First-principles data

Crystal, Symmetry, Theory, "c-axis hole mass m_h,c [m_0]"
Ca3PuN4, "P2/c, #13", r²SCAN, 8.3